α-germanium monotelluride (space group R3m, No. 160), interstitial fluorine
functional: r2SCAN+rVV10 with HSE06 band edges
remark: a lower state may be missing; spin-orbit coupling matters here, and is left out; a charge may not be stable; this method missed its lab check
(+/-) charge transition level above the VBM: 0.04 eV
(+/-) charge transition level below the CBM: 0.68 eV